1. gaseous SiCpCl3: PBE0-D3(BJ) permanent electric dipole moment 1.75 D, orbital energy of the HOMO -6.88 eV, calculated ε_LUMO − ε_HOMO 5.72 eV, zero-point vibrational energy 235.1 kJ mol⁻¹, absolute entropy at 298 K (standard state) 411 J/(mol K), calculated harmonic wavenumber of the strongest IR absorption band 600 cm⁻¹
2. zincblende Si0.5Ge0.5, substitutional iron impurity at the silicon site, alloy with ordered site occupancy, spin-only moment 4 μ_B at charge state 0, 5 μ_B at charge state -1: DD-r²SCAN (remark: the spin is unsure) configuration-coordinate difference ΔQ between the q = 0 and q = -1 equilibrium geometries 1.08 amu^½ Å, peak atomic displacement for the 0/-1 charge-state pair 0.05 angstrom